Calculated properties

* aniline adsorbed on chlorinated monoclinic HfO2(-111), with 2.3 terminal Cl and 6.9 bridging Cl per nm², coverage 0.76 per nm², intact: rev-vdW-DF2//r2SCAN+rVV10 (remark: not checked against measurements) E_ads (negative for stable adsorption) -0.59 eV
* aniline adsorbed on bare Cu2O(111), coverage 0.81 per nm², intact: r2SCAN+rVV10 E_ads (negative for stable adsorption) -1.81 eV
* atomic Cl adsorbed on Si-terminated tetragonal MoSi2(112) precovered with 9.7 N per nm², 1.24 nm² cell: rev-vdW-DF2 (remark: this method missed its lab check on clean surfaces; the surface itself rearranges; the layer has a lower arrangement that the search missed; may include a further rebuilding of the surface) adsorption energy (negative values indicate binding) -4.13 eV, E_ads − E_ads(clean surface), positive if weaker -0.35 eV
* pyrrole adsorbed on amorphous SiO2 with 4.1 Si-CH3 per nm², coverage 0.69 per nm², intact: ωB97M-V//r2SCAN+rVV10 (remark: not checked against measurements; one small patch, and a learned potential made the glass) E_ads (negative for stable adsorption) -0.74 eV
* SiH2(NEt2)2 adsorbed on hydroxylated monoclinic ZrO2(-111), with 4.5 bridging OH per nm², coverage 0.75 per nm², intact: HSE06-D3//r2SCAN+rVV10 (remark: not checked against measurements; a bond of the surface opens) E_ads (negative for stable adsorption) -2.27 eV
* BF3 adsorbed on Ru(0001), with a full layer of H in fcc hollows, coverage 0.99 per nm², intact: r2SCAN+rVV10 (remark: not checked against measurements) E_ads (negative for stable adsorption) -0.26 eV
* HfCl4 adsorbed on GaN(0001), with H on three in four of the top Ga atoms, coverage 0.95 per nm², intact: HSE06-D3//r2SCAN+rVV10 (remark: not checked against measurements; the slab has an unscreened polarization field; a bond of the surface opens) E_ads (negative for stable adsorption) -2.46 eV
* PH3 adsorbed on AlN(0001), with NH2 on three in four of the top Al atoms and NH3 on the rest, coverage 1.00 per nm², intact: RPBE-D3//r2SCAN+rVV10 (remark: not checked against measurements; the slab has an unscreened polarization field) E_ads (negative for stable adsorption) -0.22 eV
* SiH3F on Ru/Si-terminated RuSi(110) (CsCl prototype): r2SCAN+rVV10//rev-vdW-DF2 (remark: the same calculation in rev-vdW-DF2 missed its lab check; some starts fell apart, so it may be short-lived) adsorption energy (negative values indicate binding) -1.92 eV, energy of formation from HF(g), SiH4(g) and H2(g) -3.07 eV
* MeOH adsorbed on hydroxylated wurtzite ZnO(0001), with 5.6 bridging OH per nm², coverage 0.92 per nm², intact: ωB97M-V//r2SCAN+rVV10 (remark: not checked against measurements; the slab has an unscreened polarization field; a bond of the surface opens) E_ads (negative for stable adsorption) -1.20 eV
* N(CH3)3 adsorbed on the Ir (111) facet: r2SCAN+rVV10//rev-vdW-DF2 (remark: the same calculation in rev-vdW-DF2 missed its lab check) adsorption energy (negative values indicate binding) -1.71 eV, energy of formation from CH4(g), NH3(g) and H2(g) 1.25 eV
* CH3NH2 adsorbed at the Si-terminated (011) face of MnP-structured RhSi, with axes b < a < c: optB88-vdW//rev-vdW-DF2 (remark: the same calculation in rev-vdW-DF2 missed its lab check) adsorption energy (negative values indicate binding) -1.45 eV, energy of formation from CH4(g), NH3(g) and H2(g) -0.42 eV
* H2O adsorbed on Cl-terminated Ge(100)-(2×1) with one Cl per dimer atom, coverage 0.78 per nm², intact: HSE06-D3//r2SCAN+rVV10 (remark: not checked against measurements) E_ads (negative for stable adsorption) -0.50 eV
* imidazole adsorbed on β-Si3N4(0001) with 6.0 NH2 and 6.0 NH per nm², coverage 0.67 per nm², intact: HSE06-D3//r2SCAN+rVV10 (remark: not checked against measurements) E_ads (negative for stable adsorption) -0.64 eV
* HBr on an otherwise clean W(110) surface, coverage 0.88 per nm², intact: r2SCAN+rVV10 (remark: this method missed its lab check; at best metastable, as a reacted form is lower in r2SCAN+rVV10) E_ads (negative for stable adsorption) -0.53 eV
* TiCl4 adsorbate on a clean amorphous InGaZnO4 substrate, coverage 0.86 per nm², intact: rev-vdW-DF2//r2SCAN+rVV10 (remark: not checked against measurements; one small patch, and a learned potential made the glass) E_ads (negative for stable adsorption) -2.57 eV